DFT results

CsCl-type RuAl(110) exposed to 8.0 carbon atoms per nm², deposited randomly, post-deposition annealed, mean of 2 samples, 101 Å² surface cell
functional: r2SCAN + Boltzmann transport
remark: this method missed its lab check on pure metals
diffusivity of surface scattering, 1 - p (0 if perfectly specular): 0.621
resistivity increase due to surface scattering times film thickness, per surface, for thick films, averaged over the direction of current flow: 6.77 μΩ cm nm
resistivity increase due to surface scattering times film thickness, per surface, for thick films carrying current along [001]: 3.08 μΩ cm nm
resistivity increase due to surface scattering times film thickness, per surface, for thick films carrying current along [1-10]: 10.46 μΩ cm nm

4H-SiC (P63mc), Al on Si's site next to interstitial H, 4H polytype, charge 0, Cs symmetry, local vibrational mode: the 3rd highest of 4, mostly of atoms other than the defect's H and Al, in a phonon gap
functional: RPBE at r2SCAN's lattice
remark: its lab check passed, but had no case like this
harmonic wavenumber: 718 cm⁻¹

aqueous oxidation of the Si-Si bond of Si(OH)3-SiH3 (a cluster model of silicon) by H2O2 with H3O⁺, 3 further explicit waters, etchant at 1 mol/L, its parts already together, multistep oxidation
functional: B3LYP-D4/C-PCM
remark: this method missed its lab check
Gibbs free energy rise ΔG (25 °C, between the two barrier-defining points of ωB97M-V): 85.3 kJ/mol

bare Mo(110), C atom (bonded to O and W, and to 3 Mo of the surface; C-O 1.36 Å, C-W 2.46 Å, C-surface Mo 2.03 to 2.30 Å; one of 2 alike) of intact adsorbed W(CO)6, coverage 0.89 per nm²
functional: RPBE ΔSCF on r2SCAN+rVV10 geometries
remark: its lab check passed, but had no case like this; partly dissociated, with a bond stretched by over 18%
BE(C 1s) relative to the Fermi edge with single-line experimental calibration: 284.34 eV

the reaction CH3NHCH* → CH3NHC* + H* on Ru(0001)
functional: rev-vdW-DF2
remark: this method missed its lab check
intrinsic activation energy of the surface step, from the adsorbed reactant: 0.11 eV

F⁻-induced Y–O bond scission in the Y<sub>2</sub>O<sub>3</sub> model cluster Y(OH)F(H<sub>2</sub>O)-OY(OH)<sub>2</sub>(H<sub>2</sub>O) in water, 3 further explicit waters, etchant at 1 mol/L, a path on which the metal first binds the new group
functional: ωB97M-V/SMD//B3LYP-D4
remark: this method missed its lab check; includes the metal's uptake of water; the metal may hold too few waters; forms with a further bridge, which can be much lower, were left out
reactant complex (RC) electronic energy relative to infinitely separated reactants: -124.2 kJ/mol
electronic energy of transition state 1 (yttrium–fluorine bond formation) referenced to the infinitely separated reactants: -112.6 kJ/mol
ΔE<sub>elec</sub> (separated reactants → INT, bond intact, new metal-bound group other than H2O): -169.0 kJ/mol
ΔE(TS2, Y–O cleavage) relative to separated reactants: -126.7 kJ/mol
ΔE<sub>elec</sub> of the product complex vs. separated reactants: -127.0 kJ/mol

bare TiN(100), bis(ethylcyclopentadienyl)ruthenium adsorbed on a full inhibitor layer of ethanol (bound by EtOH → C2H5O* + ½ H2; 6.7 per nm²), less one molecule per cell,, 1.78 nm² cell
functional: transition-state theory on optB88-vdW//r2SCAN+rVV10
remark: not checked against measurements; its electronic state is in doubt; with estimated vibrations
activation energy for molecular desorption from the Arrhenius equation at 250 °C: 0.80 eV
log10(k<sub>des</sub>/s⁻¹) for molecular desorption at 150 °C: 8.7
log10(k<sub>des</sub>/s⁻¹) for molecular desorption at 250 °C: 10.6
log10(k<sub>des</sub>/s⁻¹) for molecular desorption at 350 °C: 11.8

gas-phase reaction GeMe3(iBu) → GeHMe3 + Me2C=CH2
functional: transition-state theory on CCSD(T)//PBE0-D3(BJ)
remark: not checked against measurements
log10 of the high-pressure-limit unimolecular rate constant k∞ in s⁻¹ at 200 °C: -27.3
log10 of the high-pressure-limit unimolecular rate constant k∞ in s⁻¹ at 300 °C: -20.2
log10 of the high-pressure-limit unimolecular rate constant k∞ in s⁻¹ at 400 °C: -15.2

gas-phase abstraction Ru(chd)(CO)3 + NH2 → Ru(cyclo[CH2CHCHCHCHCH])(CO)3 + NH3, chd: 1,3-cyclohexadiene
functional: r2SCAN-D4//ωB97X-D3(BJ)
remark: the same calculation in ωB97M-V missed its lab check on activation energies
doublet TS enthalpy relative to isolated reactants (T = 298 K): -9.5 kJ/mol

initially clean Ge(100)-p(2×2) with buckled dimers after adsorption of 12.5 O atoms per nm², 1.28 nm² cell
functional: r2SCAN+rVV10
remark: a rebuilt layer, which a real surface needn't reach
mean net atomic charge (Bader) before modification, surface Ge that gains 2 added O neighbours: -0.01 e
final-state mean Bader charge of surface germanium bonded to 2 added O: 1.27 e
mean interatomic distance, prior to modification, along the Ge–Ge back bonds that stay intact, for surface Ge binding 2 added O: 2.488 angstrom
mean Ge–Ge back-bond length after modification, intact back bonds of surface Ge bonded to 2 added O: 2.445 angstrom

α-cristobalite SiO<sub>2</sub>(101) slab with a surface F density of 4.9 atoms/nm², C atom (bonded to 3 H and N; one of 2 alike) of intact adsorbed HNMe2, coverage 0.61 per nm²
functional: HSE06 ΔSCF on r2SCAN+rVV10 geometries
remark: its lab check passed, but had no case like this
C 1s core-electron binding energy (CEBE) from the adsorbate-free substrate's vacuum level on a scale anchored to one measured line: 292.38 eV

bond scission of adsorbed CH<sub>2</sub>OH that gives CHOH* and H* on copper (111)
functional: r2SCAN+rVV10//rev-vdW-DF2
remark: the same calculation in rev-vdW-DF2 missed its lab check
intrinsic activation energy of the surface step, from the adsorbed reactant: 0.91 eV

amorphous InGaZnO4 (cooled at 270 K/ps), O atom (bonded to 2 In, 1 Ga and 1 Zn at 1.83 to 2.27 Å), defect-free, quenched sample 6
functional: r2SCAN with semicore states
remark: such values missed their lab check; a learned potential made the glass
nuclear quadrupole coupling constant C_Q of ¹⁷O: -1.55 MHz

bare W(110), reaction HfCl4 → HfCl3* + Cl* at a full inhibitor layer of acetylacetone (enol) (bound by Hacac → C5H7O2* + ½ H2; 2.7 per nm²), 1.48 nm² cell
functional: rev-vdW-DF2//r2SCAN+rVV10
remark: not checked against measurements
adsorbed-product state energy with respect to the isolated reactants: -0.04 eV

free-standing (11-20)-cut membrane of corundum-structured Al<sub>2</sub>O<sub>3</sub> (R-3c) comprising 6 cationic layers, indexed on a 4.8 × 4.8 × 13.0 Å cell, with 1 H2O taken up on each face per 36 Å² cell
functional: r2SCAN+rVV10
remark: not checked against measurements
mean cation q<sub>Bader</sub> (cation layer 1 from the surface, two-face average): 2.51 e
mean cation q<sub>Bader</sub> (cation layer 2 from the surface, two-face average): 2.52 e
mean cation q<sub>Bader</sub> (cation layer 3 from the surface, two-face average): 2.52 e

zinc-blende Ge<sub>0.5</sub>Si<sub>0.5</sub>, Ga<sub>Ge</sub>, ordered model, charge -1
functional: r2SCAN
Ga off-site displacement Δr: 0.00 angstrom

the gas-phase reaction Sn(iPr)Cl3 → SnHCl3 + propene
functional: transition-state theory on ωB97M(2)//PBE0-D3(BJ)
remark: not checked against measurements
log10 of the high-pressure-limit unimolecular rate constant k∞ in s⁻¹ at 200 °C: -22.5
log10 of the high-pressure-limit unimolecular rate constant k∞ in s⁻¹ at 300 °C: -16.2
log10 of the high-pressure-limit unimolecular rate constant k∞ in s⁻¹ at 400 °C: -11.8

InGaZnO<sub>4</sub>:La (R3m, 25% substitution on the Zn site, [La] = 3.1×10²¹ cm⁻³), crystal with Ga and Zn in separate layers, periodic array of neutral dopants, at the undoped r2SCAN lattice, no spin-orbit coupling
functional: TASK on r2SCAN geometries
remark: not checked against measurements
number of free electrons per dopant atom: 1

zinc-blende AsGa (F-43m, #216), Ta<sub>i</sub>
functional: HSE06
remark: a lower state may be missing; this method missed its lab check on levels
emission linewidth at 300 K for hole capture by the +1 charge state: 0.26 eV

(Y, P) co-doped anatase TiO<sub>2</sub> (1 Y_Ti + 1 P_Ti in 8 f.u.), lowest arrangement found, stress-free
functional: HSE06 on r2SCAN+rVV10 geometries
remark: the same calculation in r2SCAN+rVV10 missed its lab check; the anatase cell is partly reconstructed; these methods wrongly put other TiO2 phases below rutile
ΔE vs. rutile: -60.2 meV per formula unit

thermal Rh ALD on Rh(111) using a Rh(EtCp)(CO)2/O<sub>2</sub>/H<sub>2</sub> pulse sequence, doses: 10 Pa for 2 s then 100 Pa for 10 s then 100 Pa for 10 s, with 5 s purges
functional: a mean-field microkinetic model on optB88-vdW//rev-vdW-DF2 (worse than guessing on published processes)
remark: this model missed its lab check; the model has no sink for the precursor's carbon, so any that stays limits growth
low-temperature edge of the ALD window for temperatures scanned from 50 to 400 °C: 100 °C

alpha-OSn, La<sub>Sn</sub>
functional: DD-RSH-CAM + a hydrogenic model with r2SCAN's band mass
remark: an unsure finite-size correction; less sure for a partly filled d or f shell; the host's gap may be too wide; this method missed its lab check
(+/0) charge transition level above the VBM: 0.49 eV
(+/0) charge transition level below the CBM: 0.01 eV

wurtzite-structure GaN with 8.33% of its cation sites occupied by In, (0001) film at +2% biaxial strain, one quasi-random Ga44In4N48 cell
functional: r2SCAN+rVV10
average Bader charge of Ga: 1.66 e
average Bader charge of In: 1.58 e
average Bader charge of N: -1.65 e

monoclinic HfO<sub>2</sub>, Vac<sub>O</sub>–In<sub>Hf</sub> complex, on the O site with 3 Hf neighbours at a mean 2.08 Å, net spin 0 μB at charge +1 and 1 μB at charge 0
functional: r2SCAN
remark: one charge is never the lowest (negative U); the host also self-traps holes; such values missed their lab check
emission linewidth at 0 K for hole capture by the 0 charge state: 0.50 eV